{"compound": "GeRh2V", "space_group": "I4/mmm", "method": "r2SCAN", "bulk elastic modulus [GPa]": 222}
{"compound": "BeAl2O4", "space_group": "P-3m1", "method": "r2SCAN", "bulk elastic modulus [GPa]": 227, "experiment": "BeAl2O4 (Pnma): bulk modulus = 242 GPa"}
{"compound": "CuNi4Pd3", "space_group": "R-3m", "method": "r2SCAN", "bulk elastic modulus [GPa]": 176}
{"compound": "NbV2Pd9", "space_group": "I4/mmm", "method": "r2SCAN", "bulk elastic modulus [GPa]": 192}
{"compound": "As2CaSn2", "space_group": "R-3m", "method": "r2SCAN", "bulk elastic modulus [GPa]": 46}
{"compound": "CuO3Sc", "space_group": "R3c", "method": "r2SCAN+U", "bulk elastic modulus [GPa]": 174}
{"compound": "Mg15Mo4O21", "space_group": "P63/mcm", "method": "r2SCAN+U", "bulk elastic modulus [GPa]": 151}
{"compound": "Tc3MnRu3B3", "space_group": "P63mc", "method": "PBEsol", "bulk elastic modulus [GPa]": 307}